At the HSE06-D3(BJ)//r²SCAN+rVV10 level, MoF6 adsorbed on a full inhibitor layer of acetic acid (bound by AcOH + OH* → C2H3O2* + H2O; 3.4 per nm²) on non-crystalline SiO2 with 4.1 surface OH groups per square nanometer (cell footprint 1.45 nm²) (remark: not checked against measurements; one patch of a glass that a learned potential made; the slab has a lower form) shows a molecular adsorption energy (negative if bound) of -0.36 eV.
At the optB88-vdW//r²SCAN+rVV10 level, aniline adsorbed on (0001) surface of ruthenium with all fcc hollow sites occupied by hydrogen atoms (cell footprint 1.01 nm²) (remark: not checked against measurements) shows a molecular adsorption energy (negative if bound) of -0.82 eV.
According to rev-vdW-DF2//r²SCAN+rVV10, (cyclopentadienyl)tris(dimethylamido)hafnium adsorbed on a full inhibitor layer of butanoic acid (bound by nPrCOOH + OH* → C4H7O2* + H2O; 5.0 per nm²) on amorphous HfO2 with 6.7 OH per nm² (1.19 nm² cell) (remark: not checked against measurements; one patch of a glass that a learned potential made) has a molecular adsorption energy (negative if bound) of -0.64 eV.
At the ωB97M-V//r²SCAN+rVV10 level, tricarbonyl(2,3-dimethylbutadiene)ruthenium adsorbed on β-Si3N4(0001) surface terminated with 6.0 OH nm⁻² and 6.0 NH nm⁻² (cell footprint 1.50 nm²) (remark: not checked against measurements; the slab has a lower form) shows a molecular adsorption energy (negative if bound) of -0.71 eV.
At the r²SCAN+rVV10 level, H2O adsorbed on a full inhibitor layer of benzaldehyde (bound by benzaldehyde → C7H5O* + ½ H2; 2.0 per nm²) on bare W(110) surface (cell footprint 1.48 nm²) (remark: this method missed its lab check on layers' densities and losses; includes a rearrangement of the surface) shows a molecular adsorption energy (negative if bound) of -0.55 eV.
According to rev-vdW-DF2//r²SCAN+rVV10, trimethylgallium adsorbed on a full inhibitor layer of (dimethylamino)trimethylsilane (bound by SiMe3(NMe2) + H* → SiC3H9* + C2H7N; 2.7 per nm²), less one molecule per cell, on non-crystalline Al2O3 with 7.2 surface OH groups per square nanometer (cell footprint 1.11 nm²) (remark: not checked against measurements; one patch of a glass that a learned potential made; the slab has a lower form) has a molecular adsorption energy (negative if bound) of -1.06 eV.
At the r²SCAN+rVV10 level, dicarbonyl(methylcyclopentadienyl)(nitrosyl)molybdenum adsorbed on a full inhibitor layer of acetic acid (bound by AcOH → C2H3O2* + ½ H2; 5.6 per nm²), less one molecule per cell, on TiN(100) (clean surface) (cell footprint 1.78 nm²) (remark: not checked against measurements; its electronic state is in doubt) shows a molecular adsorption energy (negative if bound) of -1.29 eV.
At the RPBE//r²SCAN+rVV10 level, WCl5 adsorbed on bare Cu(111) surface (cell footprint 0.88 nm²) (remark: not checked against measurements) shows a molecular adsorption energy (negative if bound) of -0.02 eV.